Computed values

Q: What does r2SCAN give for a (1 1 0) slab of ScAg4 (I4/m) (slab thickness = 4.6 Å)?
A: The E_vac − EF is 4.06 eV.

Q: What does r2SCAN give for a W-for-Nb substitution in NbAsTe (C2/m) (1 out of 10)?
A: The a-axis length is 6.497 Å, the b is 12.97 Å, the c-axis length is 3.671 Å, the average nearest-neighbor distance at the 9-coordinate dopant site is 2.798 Å and the ΔV/V (per-atom volumes) is -0.417 %.

Q: What does PBEsol give for K substituting for Nb in A15 Nb3Ge (Pm-3n) (1 in 24)?
A: The DOS near EF (about ±0.4 eV) is 0.941 states/eV per atom.

Task: estimate the r2SCAN result for a (1 1 0) slab of Li4UO5 (I4/m) (slab thickness = 9.5 Å).
Answer: CBM depth below vacuum 3.28 eV

Q: What does r²SCAN+D3(BJ)-ATM give for RbLi2F3 (I4/mmm)?
A: The average volume per atom is 11.9 Å3/atom.

Task: estimate the LDA result for Bi5SbTe9 (Cm) (remark: doubtful: it includes the strain energy of another functional's geometry).
Answer: heat of formation -0.18 eV per atom

Task: estimate the r2SCAN result for CaZrIr2Al (I-4m2).
Answer: DOS near EF (about ±0.2 eV) 0.476 states/eV per atom

Task: estimate the PBEsol result for a (11-20) slab of CeAl2Ge2 (P-3m1) (slab thickness = 8.5 Å) (remark: doubtful).
Answer: spin polarisation of the electronic states near the Fermi level 61.41 %

Task: estimate the r²SCAN+D3(BJ) result for Sc3MgO (Pm-3m).
Answer: average volume per atom 17.7 Å3/atom

Q: What does N12 give for the (110) surface of CoV (Pm-3m) (10.1 Å film)?
A: The E_vac − EF is 4.29 eV.

Q: What does OFR2 give for a neutral Ir-site vacancy (next to 10 Ir and 2 V) in VIr7 (Fm-3m) (supercell of 32 atoms)?
A: The DOS near EF (about ±0.4 eV) is 0.874 states/eV per atom.

Q: What does PBEsol give for a neutral Sr vacancy in Sr2Ir2O7 (Fd-3m) (44-atom cell) (remark: doubtful)?
A: The net spin magnetization integrated over the cell is 1.549 μ_B.

Task: estimate the PBEsol result for ordered Ga0.5Al0.5Sb0.5As0.5 (P1).
Answer: average volume per atom 25.8 Å3/atom

Q: What does MACE-MPA-0 (machine-learned potential) give for a Sn-for-Hf substitution in HfZrNbN3 (P-6m2) (1 out of 8)?
A: The energy of substitution is 6.41 eV.

Q: What does r2SCAN give for Ta substituting for V (9-fold site) in SrV3O7 (Pmmn) (1 in 12)?
A: The net spin magnetization integrated over the cell is 12 μ_B and the maximum site-projected spin moment is 0.861 μ_B.

Task: estimate the PET-OMat-S+D3(BJ) (machine-learned potential) result for a neutral Al-site vacancy (site 2 of 5) in ordered In0.375Al0.625P0.125As0.875 (Pm) (relative to the pure elements, supercell of 32 atoms).
Answer: ΔEf 3.59 eV

Q: What does PBEsol give for a (11-20) slab of ordered BaAgAs0.5Sb0.5 (P-6m2) (slab thickness = 4.7 Å)?
A: The CBM depth below vacuum is 2.79 eV.

Task: estimate the PET-OMat-S (machine-learned potential) result for a (0 1 0) slab of Ag2SiTe3 (Imm2) (slab thickness = 6.5 Å).
Answer: surface formation energy 0.14 J/m²

Task: estimate the PBEsol result for a La-for-Ta substitution in TaMoN (P4/nmm) (1 out of 8).
Answer: DOS near EF (about ±0.4 eV) 0.298 states/eV per atom

Task: estimate the HSE06 result for a Ca-for-Cd substitution in zinc-blende cadmium selenide (F-43m) (1 out of 16).
Answer: computed largest energy gap near the Fermi level 1.622 eV and computed energy separation between the highest filled and lowest empty states 1.622 eV
Measurements on undoped CdSe (sphalerite, F-43m) find a band gap of 1.7 eV (300 K, direct).

Task: estimate the PBEsol result for the (100) surface of UPS (P4/nmm) (11.1 Å film).
Answer: magnetization M 0.68 μ_B/atom

Q: What does WC give for In2Sn5 (Immm) (remark: doubtful: it includes the strain energy of another functional's geometry)?
A: The heat of formation is 0.04 eV per atom.

Q: What does HISS give for a 2D form of Ga6Te4SeS (remark: doubtful)?
A: The ionization potential (IP) is 6.07 eV.

Q: What does LDA give for a neutral Ti-site vacancy (15-fold site) in Ti4N (Cmmm) (supercell of 30 atoms)?
A: The DOS near EF (about ±0.4 eV) is 1.090 states/eV per atom.

Task: estimate the HSE06 result for ordered Hf0.5Ti0.5TaCr (C2/m).
Answer: average volume per atom 16.1 Å3/atom

Q: What does r2SCAN give for a (1 0 1) slab of Ti4IrRh (P4/mmm) (slab thickness = 5.8 Å)?
A: The ⟨dNN⟩ is 2.517 Å, the separation of the film's two opposite outermost atomic planes is 4.879 Å and the minimum nearest-neighbour distance is 2.468 Å.

Q: What does HSE06 give for a neutral P vacancy (next to 4 Ga) in Ga7AlN6P2 (P3m1) (48-atom cell, from the pure elements) (remark: doubtful: it includes the strain energy of another functional's geometry)?
A: The ΔEf is -0.20 eV.

Q: What does PET-OMat-S (machine-learned potential) give for a Mn-for-Fe substitution in FeCu4S4 (I-42m) (1 out of 4)?
A: The energy of substitution is -0.63 eV.

Q: What does r2SCAN give for WO3 (tungsten trioxide) (P4/nmm) (remark: doubtful)?
A: The c-axis length is 3.950 Å, the ⟨dNN⟩ is 1.829 Å and the mean nearest-neighbour distance of O is 1.853 Å.
In experiments on it, a = 5.25, c = 3.915 Å (tetragonal, above 700 °C).

Task: estimate the N12 result for a Zn-for-Co substitution in Co2ZrSi2 (I4/mmm) (1 out of 10).
Answer: energy of substitution 1.62 eV

Q: What does PBEsol give for a (1 0 0) slab of CsTl2NbTe4 (I-42m) (slab thickness = 12.3 Å)?
A: The ionization potential (IP) is 5.14 eV.

Q: What does PBEsol give for Ta4CoSi (I422)?
A: The lowest optical phonon frequency at Γ (imaginary shown as negative) is 90.53 cm^-1.